Q: What does r²SCAN give for MoTiNiO6 (Pbcn)?
A: The E_form is -2.3 eV/atom.